Simulation summary

Within hybrid DFT (HSE06), a CuNi₃Ti₂(112̄0) slab (P3̄m1) (4.1 Å film) is found to have a calculated E_gap of 0.00 eV.